DFT results

| Formula | Case | Method | Remark | Energy of the oxygen vacancy filling reaction with half a molecule of F2 (defect charge 0 unfilled and +1 filled, Fermi level at the conduction band minimum, negative if favoured) [eV] | Energy of the oxygen vacancy filling reaction with half a molecule of F2 (defect charge +2 unfilled and +1 filled, Fermi level at the conduction band minimum, negative if favoured) [eV] |
|---|---|---|---|---|---|
| fluorine substituting for oxygen in amorphous InGaZnO4 generated with a cooling rate of 3 K/ps | at an O site originally bonded to Ga at 1.82 Å, Zn at 1.91 Å, In at 2.07 Å | HISS | a learned potential made the glass; not checked against measurements; one site in one model | -3.95 | -6.30 |